Tm₂GeI₂ (space group R3̄m)
functional: r2SCAN+rVV10
bulk modulus B: 29 GPa

SnAs₃ (space group R3̄m)
functional: r²SCAN
bulk modulus B: 43 GPa

Eu₃HgO (space group Pm3̄m)
functional: r²SCAN
bulk modulus B: 51 GPa

ZrTa₂C₃ (space group Immm)
functional: r²SCAN
bulk modulus B: 302 GPa